{"formula": "Cl-adsorbed Cu(111) (θ = 4.6 Cl/nm², initially adsorbate-free surface)", "case": "reaction 1/2 Cl2(g) → Cl(surface), 0.66 nm² cell", "xc": "RPBE//r2SCAN+rVV10", "remark": "r2SCAN+rVV10 missed its lab check", "mean differential reaction energy over the range from zero to this coverage [eV]": -1.49, "mean energy change of the reaction on going from 1.5 nm⁻² to this coverage [eV]": -1.50}
{"formula": "Cl-adsorbed Pd(110) (θ = 9.3 Cl/nm², initially adsorbate-free surface)", "case": "reaction Cl(g) → Cl(surface), 0.86 nm² cell", "xc": "RPBE//r2SCAN+rVV10", "remark": "r2SCAN+rVV10 missed its lab check; a rebuilt layer, which a real surface needn't reach; its electronic state is in doubt; r2SCAN+rVV10's magnetism here may be an artefact", "mean differential reaction energy over the range from zero to this coverage [eV]": -2.30}
{"formula": "zinc-blende GaAs", "sg": "F-43m", "case": "Au on Ga's site, with the pure elements as reservoirs", "xc": "rev-vdW-DF2 with HSE06 band edges", "remark": "not checked against measurements", "formation energy for EF in the middle of the band gap [eV]": 1.94, "favored charge state for the Fermi level at the gap center [e]": -1}
{"formula": "reaction Ni(acac)* → Ni* + acac* on Al/Ni-terminated NiAl(110) precovered with 6.4 O per nm²", "case": "0.94 nm² cell, acac: acetylacetonate", "xc": "r2SCAN+rVV10//rev-vdW-DF2", "remark": "the same calculation in rev-vdW-DF2 missed its lab check on clean surfaces' barriers; the surface itself rearranges; the saddle has no imaginary mode on a rigid slab; the search may have missed a lower arrangement of the layer", "reaction barrier measured from the adsorbed reactant [eV]": 0.88}
{"formula": "complex of substitutional Sn_B and a neighboring H adatom in an isolated h-BN monolayer", "xc": "DFT-HSE06", "remark": "the conduction band edge is a weakly bound state; such values missed their lab check", "(1+/0) CTL below the CBM [eV]": 6.19, "(0/1-) CTL below the CBM [eV]": 0.77}
{"formula": "a shorted capacitor of polar (Pca21) Hf0.5Zr0.5O2 (001) between Mo(110) electrodes", "case": "8 cation planes thick, ordered alloy, at +2% biaxial strain, bcc Mo strained to fit the film, abrupt single-domain model, polarization counted from cubic fluorite", "xc": "HSE06 band edges on the r2SCAN+rVV10 line-up", "remark": "this method missed its lab check", "n-type Schottky barrier with polarisation pointing away from the interface [eV]": 1.97, "electron SBH at the interface on the head side of the polarization vector [eV]": 1.86, "hole SBH at the interface on the tail side of the polarization vector [eV]": 3.76, "p-type SBH (polarization into the interface) [eV]": 3.87}
{"formula": "amorphous multicomponent oxide with In, Ga and Zn cations in a mole ratio of 5:1:6", "case": "Zn atom (bonded to 5 O; to 4 O without the defect; 3.94 Å from the defect) at interstitial H (charge -1; as a hydroxyl; nearest metals Zn at 2.4 Å, Zn at 2.5 Å, In at 2.5 Å, Zn at 2.5 Å and In at 2.9 Å)", "xc": "DFT-r2SCAN", "remark": "such values missed their lab check; a learned potential made the glass; metals trap two of the electrons, and in HSE06 such forms are almost never as stable as charge +1; includes a lasting rearrangement of the glass", "⁶⁷Zn C_Q [MHz]": 8.6, "EFG asymmetry parameter η": 0.66}
{"formula": "HCOOH* → HCOO* + H* on Ir(111) already carrying 11.6 × 10¹⁴ F adatoms/cm²", "case": "1.03 nm² cell", "xc": "rev-vdW-DF2", "remark": "this method missed its lab check on clean surfaces' barriers; the barrier may be too high, as the path starts above the reactants' lowest state", "reaction barrier measured from the adsorbed reactant [eV]": 1.00, "reverse activation barrier from the separately adsorbed products [eV]": 1.12, "coverage-induced shift of the transition-state energy from its clean-surface value, both relative to the gas phase [eV]": -0.36}
{"formula": "*PH3 → *PH2 + *H on the Al/Co-terminated CoAl(110) facet", "xc": "rev-vdW-DF2", "remark": "the saddle is mainly another motion than the bond's breaking", "dTS(P-H), breaking bond [angstrom]": 1.44, "rigid-slab imaginary frequency at the first-order saddle point, given as a positive number [cm⁻¹]": 83, "transition-state net Bader charge of the adsorbate [e]": -0.01, "ZPVE correction to the forward barrier height [eV]": -0.02}
{"formula": "alpha-quartz SiO2", "sg": "P3_221, trigonal", "case": "Nb_Si, net spin 0 μB at charge +1 and 1 μB at charge 0", "xc": "HISS", "remark": "the carrier changes its orbital on the way; from an extrapolated curve; such barriers missed their lab check, and real ones can be far lower", "height of the crossing point above the initial-state minimum in the configuration coordinate diagram, electron capture at q = +1 [eV]": 0.84}
{"formula": "(0001) surface of β-Si3N4 bearing 6.0 NH2 and 6.0 NH per square nanometer", "case": "band of the umbrella of CH3 bonded to N (mixed with the antisymmetric deformation of CH3 bonded to Si; 2 modes per cell) at the reacting site after the step N-H* + SiMe2(NMe2)2 → N-SiMe2(NMe2)* + HNMe2, 1.5 nm² cell", "xc": "r2SCAN+rVV10", "remark": "such values missed their lab check in r2SCAN+rVV10; the product may have lower forms", "ω_harm (lowest mode of the band) [cm⁻¹]": 1429, "position of the band's highest-lying mode in the harmonic approximation [cm⁻¹]": 1453}
{"formula": "2H-WSe2", "case": "Ag_W", "xc": "DD-RSH-CAM", "d_min(Ag–Se), q = +1 [angstrom]": 2.61, "Ag displacement from the ideal lattice site, charge state +1 [angstrom]": 0.29, "d_min(Ag–Se), q = 0 [angstrom]": 2.56, "Ag displacement from the ideal lattice site, charge state 0 [angstrom]": 0.44, "d_min(Ag–Se), q = -1 [angstrom]": 2.60, "Ag displacement from the ideal lattice site, charge state -1 [angstrom]": 0.39}
{"formula": "gas-phase reaction AsH2(SiH3) → AsH2 + SiH3", "xc": "a collision-limit estimate on PBE0-D3(BJ)", "remark": "not checked against measurements", "log10 of the upper limit to the high-pressure-limit rate constant (s⁻¹) at 200 °C": -12.0, "log10 of the upper limit to the high-pressure-limit rate constant (s⁻¹) at 300 °C": -6.9, "log10 of the upper limit to the high-pressure-limit rate constant (s⁻¹) at 400 °C": -3.3}
{"formula": "Y in place of Al at the 180° domain wall on (21-30) in wurtzite AlN", "case": "an IDB* with a kink every 2½ cells, whose step moves those kinks, at -2% biaxial strain across the polar axis, charge 0, one defect per 81 Å² of wall", "xc": "r2SCAN+rVV10", "remark": "not checked against measurements; a deeper place may be missing", "domain-wall binding energy of the defect (positive = bound) [eV]": 0.078}
{"formula": "amorphous In-Ga-Zn oxide (In:Ga:Zn = 4:2:3)", "case": "O vacancy (charge +1; the missing O was bonded to 1 In, 1 Ga and 1 Zn; nearest metals Ga at 1.7 Å, Zn at 1.9 Å, In at 2.1 Å, In at 3.2 Å and Ga at 3.3 Å)", "xc": "LAK on r2SCAN geometries", "remark": "not checked against measurements; a learned potential made the glass; this form is never the stable one in HSE06", "In, Ga and H hyperfine-induced ESR width (SD of the full spectrum about its centre) [mT]": 93.0, "standard deviation σ of the entire In, Ga and H hyperfine pattern in ESR after removing the nucleus with the largest contribution [mT]": 7.5, "normalized participation ratio of the spin density (~170-atom cell)": 0.039}
{"formula": "one Ir atom on free-standing monolayer h-BN with a 21.8° tilt boundary of pentagons and heptagons, with N-N bonds", "xc": "r2SCAN+rVV10", "remark": "not checked against measurements; the highest hop lies on one face, not in the crossing", "activation energy for penetration of the sheet from its lowest-energy site [eV]": 2.15}